First-principles data

Within HSE06, oxygen vacancy near the SiO2/Si(001) interface (a-SiO2 side, 3.1 Å from interface 2, site with 2 Si nearest neighbors) (remark: one site in one model; the carrier is trapped on other atoms nearby; its rebonding leaves an atom further out short of a bond; the defect moves or rebonds away from this site; this method missed its lab check) is found to have an effective correlation energy U_eff at charge state 0 of 4.06 eV.
an O vacancy near the interface of SiO2 on the polar faces of 4H-SiC (model 3) (0.6 Å into the amorphous SiO2 from interface 2, the C face, (000-1), of 4H-SiC against SiO2, at a site bonded to 1 C + 1 Si) was studied in HISS (remark: one site in one model; not converged with the cell's size; the same calculation in HSE06 missed its lab check), where its effective correlation energy U_eff at charge state +1 equals -1.12 eV.
interstitial O near the interface of amorphous HfO2 on amorphous In3GaZn2O8 (4.3 Å into the amorphous In3GaZn2O8 from interface 2, bonded to 2 In + 2 Zn at charge +2, bonded to 3 In + 1 Zn at charge -2) was studied in HISS (remark: one site in one model; the defect moves or rebonds away from this site; its depth differs with its charge; the same calculation in HSE06 missed its lab check), where its effective correlation energy U_eff at charge state +1 equals 0.84 eV.
Within TASK, interstitial hydrogen near the Al2O3/Ge(001) heterointerface (interface 2 (lower (001) face of Ge, against Al2O3), 6.8 Å into the Ge, coordinated by 2 Ge in charge state +1 and by 1 Ge in charge state -1) (remark: one site in one model; not converged with the cell's size; the same calculation in HSE06 missed its lab check) is found to have an effective correlation energy U_eff at charge state 0 of -0.07 eV.
an H interstitial near the interface of fully strained Al0.25Ga0.75As on GaAs(001) (5.7 Å inside GaAs from interface 1, neighbours 1 As + 1 Ga (charge +1) and 1 Ga (charge -1)) was studied in TASK (remark: one site in one model; its depth differs with its charge; the same calculation in HSE06 missed its lab check), where its effective correlation energy U_eff at charge state 0 equals -0.88 eV.
Within r2SCAN, V_N near the Si3N4/GaN(1-100) interface (at a depth of 0.5 Å in the GaN from interface 2, with 3 Ga + 1 Si as nearest neighbors) (remark: one site in one model; the same calculation in HSE06 missed its lab check) is found to have an effective correlation energy U_eff at charge state 0 of 0.13 eV, an effective correlation energy U_eff at charge state -1 of 1.61 eV and an effective correlation energy U_eff at charge state -2 of -0.06 eV.
V_N near the Si3N4/Al0.25Ga0.75N interface on the polar faces of Al0.25Ga0.75N (at 3.9 Å into Al0.25Ga0.75N off interface 1, the Al0.25Ga0.75N (0001) metal-polar face bordering Si3N4, with bonds to 4 Ga) was studied in TASK (remark: one site in one model; the same calculation in HSE06 missed its lab check), where its effective correlation energy U_eff at charge state +2 equals -0.18 eV, its effective correlation energy U_eff at charge state +1 equals 2.56 eV and its effective correlation energy U_eff at charge state 0 equals 0.29 eV.
a Ga vacancy near the interface of pseudomorphic Al0.5Ga0.5N on GaN(0001) (1.6 Å into the GaN from interface 2, the N face, (000-1), of GaN against Al0.5Ga0.5N, at a site bonded to 4 N) was studied in HISS (remark: one site in one model; the same calculation in HSE06 missed its lab check), where its effective correlation energy U_eff at charge state -1 equals 0.47 eV and its effective correlation energy U_eff at charge state -2 equals 0.49 eV.
N on O's site near the interface of amorphous SiO2 on amorphous InGaZnO4 (2.5 Å into the amorphous InGaZnO4 from interface 1, at a site bonded to 1 Ga + 1 In + 1 Zn) was studied in HSE06 (remark: one site in one model; a nearby site is lower; a lower state of another sort isn't counted; includes a wider rearrangement of the stack; not converged with the cell's size; an unsure charge correction; its depth differs with its charge; this method missed its lab check), where its effective correlation energy U_eff at charge state +4 equals -0.09 eV.
interstitial O near the interface of amorphous HfO2 on amorphous In2O3 (1.7 Å into the amorphous HfO2 from interface 2, bonded to 2 In + 1 O at charge +2, bonded to 2 Hf + 1 In at charge -2) was studied in TASK (remark: one site in one model; includes a wider rearrangement of the stack; the defect moves or rebonds away from this site; not converged with the cell's size; the same calculation in HSE06 missed its lab check), where its effective correlation energy U_eff at charge state -1 equals -1.36 eV.
interstitial hydrogen near the GeO2/Ge(110) heterointerface (on the a-GeO2 side, 1.8 Å from interface 2, bonds to O: 1 at charge +1, 1 at charge -1) was studied in r2SCAN (remark: one site in one model; the H stays a proton, with its electrons on the stack's own atoms; its depth differs with its charge; the same calculation in HSE06 missed its lab check), where its effective correlation energy U_eff at charge state 0 equals -0.39 eV.
a Ga-site vacancy close to the interface of SiO2 on the polar GaN faces (3.9 Å inside GaN from its N-polar (000-1) interface with SiO2 (interface 2), bonded to 4 N) was studied in TASK (remark: one site in one model; the defect moves or rebonds away from this site; not converged with the cell's size; the same calculation in HSE06 missed its lab check), where its effective correlation energy U_eff at charge state +1 equals -0.63 eV.
Within HSE06+D3(BJ), the O interstitial near the amorphous HfO2/monolayer WS2 interface (0.1 Å into the monolayer WS2 from interface 1, bonded to 1 S at charge 0, bonded to 1 H + 1 Hf at charge -2) (remark: one site in one model; the defect moves or rebonds away from this site; this method missed its lab check) is found to have an effective correlation energy U_eff at charge state -1 of -1.78 eV.
Within HISS, interstitial H near the interface of HfO2/SiO2 on Si0.75Ge0.25(001) strained to Si (3.7 Å into the Si0.75Ge0.25 from interface 1, the upper (001) face of Si0.75Ge0.25 against SiO2, bonded to 2 Si at charge +1, bonded to 1 Si at charge -1) (remark: one site in one model; the same calculation in HSE06 missed its lab check) is found to have an effective correlation energy U_eff at charge state 0 of 0.09 eV.
Within HSE06, a Ge vacancy near the interface of SiO2 on Si0.75Ge0.25(001) strained to Si (4.7 Å into the Si0.75Ge0.25 from interface 2, at a site bonded to 1 Ge + 3 Si) (remark: one site in one model; a nearby site is lower; a lower state of another sort isn't counted; this method missed its lab check) is found to have an effective correlation energy U_eff at charge state +1 of 0.33 eV.
Within HSE06, a germanium vacancy close to the Ge(001)/SiO2 interface (4.9 Å into Ge from interface 1, 4-fold Ge-coordinated site) (remark: one site in one model; not converged with the cell's size; this method missed its lab check) is found to have an effective correlation energy U_eff at charge state 0 of 0.39 eV, an effective correlation energy U_eff at charge state -1 of 0.23 eV and an effective correlation energy U_eff at charge state -2 of 0.42 eV.